Computed values

Task: estimate the LAK on r2SCAN geometries result for a Ga atom (with a share of the trapped electrons; neighbours O at 1.89, 1.92 and 1.98 Å; nearest metal Ga at 2.50 Å; 4.75 Å from the defect) at interstitial H (charge -1; as a hydroxyl; nearest metals Ga at 2.4 Å, Ga at 2.4 Å, Ga at 2.9 Å, Ga at 3.3 Å and Ga at 3.4 Å) in amorphous form of Ga2O3 (remark: such values missed their lab check; a learned potential made the glass; metals trap two of the electrons; includes a lasting rearrangement of the glass).
Answer: ⁷¹Ga quadrupole coupling C_Q (eQV_zz/h) -34.6 MHz and asymmetry parameter of the nuclear quadrupole interaction 0.39

Task: estimate the LC-ωPBE-D3(BJ)/SMD//B3LYP-D4 with no outer waters result for the aqueous conversion of [Cu(C5HF6O2)(H2O)4]⁺ (octahedral, doublet, ligand bound by 2 carbonyl O) to [Cu(C5HF6O2)(H2O)2]⁺ (square planar, doublet, ligand bound by 2 carbonyl O) (balanced by liquid water; ligand, in any protonation state: hexafluoroacetylacetonate) (remark: not checked against measurements).
Answer: standard Gibbs energy change at 25 °C 6.2 kJ/mol

Q: What does r2SCAN+rVV10 give for the reaction O-H* + SiH2(NEt2)2 → O-SiH2(NEt2)* + HNEt2 (first ligand exchange) on wurtzite-phase ZnO(10-10) carrying 3.0 terminal OH/nm², 3.0 bridging OH/nm² and 3.0 H2O/nm² (A = 1.34 nm² per surface cell)?
A: The ΔZPE_ads before reaction is 0.02 eV and the ZPE contribution to the overall reaction energy, with reactants and products both at infinite separation is 0.00 eV.

Q: What does HSE06 ΔSCF on r2SCAN geometries give for an O atom (of a hydroxyl; neighbours Ga at 1.90 Å (which has 4 O), In at 2.24 Å (6 O), In at 2.57 Å (4 O); H at 0.989 Å; 0.99 Å from the defect) at interstitial H (charge -1; as a hydroxyl; nearest metals Ga at 2.4 Å, Ga at 2.8 Å, Zn at 2.8 Å, In at 2.9 Å and In at 3.1 Å) in amorphous In-Ga-Zn oxide (In:Ga:Zn = 2:3:1) (remark: a learned potential made the glass; it may ionize in a larger cell; metals trap two of the electrons, and in HSE06 such forms are almost never as stable as charge +1; includes a lasting rearrangement of the glass; without the cell's charged background, about 0.2 eV higher per unit of positive charge)?
A: The O 1s core-level binding energy shift relative to the O average in the defect-free film is 1.57 eV.

Task: estimate the HSE06 + one-dimensional multiphonon theory result for Hg(Sn) in cassiterite (SnO2) (spin-polarized, total moment 1 μB at charge state -1 and 0 μB at charge state -2) (remark: such values missed their lab check badly, and real capture can be far faster).
Answer: direct NMP electron capture cross section, 300 K, charge state -1 3.8e-18 cm², direct NMP electron capture cross section, 150 K, charge state -1 1.8e-18 cm², direct NMP electron capture cross section, 450 K, charge state -1 4.9e-18 cm², electron capture coefficient Cn at 300 K by direct multiphonon capture, initial charge state -1 9.4e-11 cm³/s and activation energy of the electron capture cross-section near 300 K, charge state -1 0.02 eV

Q: What does PBEsol ΔSCF on r2SCAN+rVV10 geometries give for a C atom (bonded to 3 H and Si, and to Al of the surface; one of 2 alike) of intact adsorbed SiMe3Cl on AlN(0001) with 75% F coverage relative to the top-layer Al sites (adsorbed at an areal density of 1.00/nm²) (remark: not checked against measurements; the slab has an unscreened polarization field; at best metastable, as a reacted form is lower; a bond of the surface opens)?
A: The C 1s core-electron binding energy shift (ΔCEBE) from the C site with 3 H and one Si as bonded neighbours in an isolated SiMe3Cl molecule is 0.60 eV.

Task: estimate the TASK on r2SCAN geometries result for Ge-doped BP (F-43m, 3.12% of P sites substituted, 1.3×10²¹ cm⁻³) (neutral dopants in a periodic supercell, undoped r2SCAN lattice parameters, without SOC) (remark: not checked against measurements).
Answer: change in energy on doping of the lowest level arising from the conduction band edge splitting 0.068 eV, spectral weight of the lowest sublevel of the split CBM 89 %, doping-induced shift of the second-lowest level of the split conduction band edge 0.217 eV and spectral weight of the second-lowest level of the split conduction band edge 9 %

Q: What does r2SCAN+rVV10 give for the etch step (*Si)2(*SiH)SiF + HF(g) + H2O(g) → (*Si)(*SiH)SiF2 + *SiH + H2O(g) (HF breaking the Si-Si back bond, with H2O as the proton's relay; doped with P; P in place of a subsurface Si, two bonds from the site) on silicon (100) surface in the 2×1 reconstruction with one hydrogen atom at each end of every dimer (simulation cell of 1.18 nm²) (remark: not checked against measurements; a state is metallic, and so sensitive to the k-mesh; for very heavy doping, and the dopant's effect is uncertain by about 0.1 eV)?
A: The reaction energy from separated reactants to separated products is -0.31 eV and the final-state energy relative to the separated reactants (products still adsorbed) is -0.73 eV.